Computed values

BLYP gives a thin film exposing the (0001) face of CoNi$_{2}$ (thickness ≈ 12 Å, indexed as {111} in the underlying cubic cell, Pt substituted for the outermost Ni) a net moment of 0.86 μB per atom.
LDA gives the neutral point defect V$_{Pt}$ in a sheet of SnPt$_{2}$O$_{6}$ (27-site supercell) (remark: doubtful) an electron affinity of 7.78 eV.
GAM gives a (101)-oriented surface of tetragonal BaNiAuP (space group #129) (3.7 Å thick) an ionization potential of 4.21 eV.
PBEsol gives a (110)-oriented surface of tetragonal HfTiNbPd (space group #99) (4.6 Å thick) a work function of 4.09 eV.
HSE06 predicts that I substituting for Se (site 1 of 4) in Zn3Al2Se6 (space group R3) (1 in 24) has a calculated widest gap near the Fermi level of 2.826 eV and a calculated gap between filled and empty levels of 0.000 eV.
LDA predicts that MoRu2Ni2 (space group Fmm2) has a calculated band gap of 0.00 eV.
r²SCAN gives a (110)-oriented surface of tetragonal Zr$_{4}$AuIn$_{3}$ (space group #123) (8.8 Å thick) a density of states within about 0.2 eV of the Fermi level of 0.958 states/eV per atom.
HSE06 gives the point defect Al$_{In}$ (next to 4 Po) in triclinic AgIn$_{2}$Po$_{3}$At (space group #1) (site fraction 1/8) a calculated widest gap near the Fermi level of 0.437 eV and a calculated gap between filled and empty levels of 0.437 eV.
MVS gives a (001)-oriented surface of cubic NpS (space group #225) (5.4 Å thick) a work function of 2.46 eV.
r²SCAN predicts that the point defect S$_{Cl}$ (site 2 of 2) in rhombohedral LiAgPb$_{2}$Cl$_{6}$ (space group #146) (site fraction 1/18) has a calculated widest gap near the Fermi level of 2.974 eV and a calculated gap between filled and empty levels of 0.338 eV.
LDA gives a (100)-oriented surface of orthorhombic Co$_{2}$Cu$_{5}$ (space group #71) (3.7 Å thick) a density of states within about 0.2 eV of the Fermi level of 1.136 states/eV per atom and a largest spin moment on one atom of 1.814 μB.
r²SCAN gives the (101) surface of La3Cu2 (space group I4/mmm) (3.6 Å film) a density of states within about 0.2 eV of the Fermi level of 1.608 states/eV per atom.
PET-OMat-S (machine-learned potential) gives the neutral point defect Y$_{Co}$ (site 5 of 5) in rhombohedral YZr$_{2}$Co$_{9}$ (space group #160) (36-atom supercell, referenced to the pure elements) a defect formation energy of 2.43 eV.
rVV10 predicts that triclinic AuCoF$_{6}$ (space group #2) (remark: doubtful) has a mean electron mass of 3.78 electron masses.
r²SCAN predicts that a (100)-oriented surface of tetragonal Fe$_{3}$Ni$_{4}$Ga (space group #139) (8.8 Å thick) has a net moment of 1.38 μB per atom.
r²SCAN predicts that a (001)-oriented surface of monoclinic CdSnGe$_{2}$O$_{6}$ (space group #15) (5.3 Å thick) (remark: doubtful: it includes the strain energy of another functional's geometry) has a surface energy of 0.44 J/m².
PBEsol predicts that a (10-10)-oriented surface of hexagonal Ru$_{5}$Ir (space group #189) (16.2 Å thick) has a surface energy of 3.91 J/m².
PBEsol+DMFT predicts that tetragonal YFe$_{4}$As$_{2}$ (space group #136) has a largest lasting moment of a d shell in the paramagnet of 0.682 μB, a largest instantaneous moment of a d shell of 1.896 μB and a mass enhancement of the quasiparticles of 1.878.
PBEsol+DMFT predicts that the point defect C$_{N}$ in monoclinic FeRhCo$_{2}$N (space group #10) (site fraction 1/6) has a largest lasting moment of a d shell in the paramagnet of 2.398 μB and a largest instantaneous moment of a d shell of 2.695 μB.
PBEsol predicts that monoclinic Rb$_{2}$HOBr (space group #11) has a volume of 25.6 Å³ per atom.
r²SCAN gives the (110) surface of Zr2AgIn (space group P4/mmm) (4.4 Å film) a density of states within about 0.2 eV of the Fermi level of 1.420 states/eV per atom.
MGGAC predicts that the neutral point defect V$_{Mo}$ (next to 11 Al and 1 Ti) in monoclinic TiMo$_{2}$Al$_{8}$ (space group #8) (33-site supercell) has a density of states within about 0.4 eV of the Fermi level of 0.365 states/eV per atom.
HSEsol+SOC predicts that a (100)-oriented surface of orthorhombic SiSn (space group #53) (6.3 Å layer with hydrogen surface passivation) (remark: doubtful: this k-mesh is coarse for a metal) has an electron affinity of 3.42 eV.
r²SCAN predicts that monoclinic Si$_{8}$Ge$_{5}$CSn$_{2}$ (space group #6) has a mean distance from C to its nearest neighbour of 1.995 Å and a mean distance from Ge to its nearest neighbour of 2.397 Å.
HSE06 gives Os substituting for Fe in LiNbFeSn (space group F-43m) (1 in 8) a calculated widest gap near the Fermi level of 1.137 eV and a calculated gap between filled and empty levels of 1.137 eV.
r²SCAN+D3(BJ)-ATM predicts that the point defect C$_{N}$ in orthorhombic YTiNO$_{2}$ (space group #24) (site fraction 1/8) has a substitution energy of 4.39 eV.
PBEsol gives tetragonal VTe$_{4}$ (space group #124) a volume of 27.1 Å³ per atom.
r²SCAN+SOC gives the point defect F$_{C}$ in tetragonal HfNb$_{2}$CN$_{2}$ (space group #107) (site fraction 1/5) (remark: doubtful: it includes the strain energy of another functional's geometry) a substitution energy of -1.26 eV.
HSE06 gives the neutral point defect Ru$_{V}$ (site 2 of 2) in orthorhombic V$_{2}$Ru$_{5}$Ir (space group #38) (32-site supercell) a density of states within about 0.4 eV of the Fermi level of 0.844 states/eV per atom.
PBEsol predicts that orthorhombic Rb$_{2}$Mg$_{2}$BiAs (space group #74) has a mean electron mass of 0.09 electron masses.
r²SCAN gives a (11-20)-oriented surface of hexagonal YTlSeTe (space group #187) (4.2 Å thick) a calculated smallest direct gap of 2.543 eV.
HISS gives tetragonal Ta$_{2}$NbMo$_{13}$ (space group #123) a volume of 15.7 Å³ per atom.